Calculated properties

PBEsol gives the (110) surface of Al (I4/mmm) (4.0 Å film) a film thickness measured between the outermost atomic centers of 2.021 Å.

HSE06 gives the (11-20) surface of LiMgH3 (R-3) (9.9 Å film) a film thickness measured between the outermost atomic centers of 9.174 Å and a shortest nearest-neighbor distance of 1.830 Å.

r2SCAN predicts that the SrH2PbO2Br2(010) surface (Cm) (10.1-Å-thick slab) has a film thickness measured between the outermost atomic centers of 9.960 Å and a shortest nearest-neighbor distance of 0.961 Å.

PBEsol gives the KCuH2(110) surface (C2/m) (4.2-Å-thick slab) a film thickness measured between the outermost atomic centers of 3.160 Å and a shortest nearest-neighbor distance of 1.538 Å.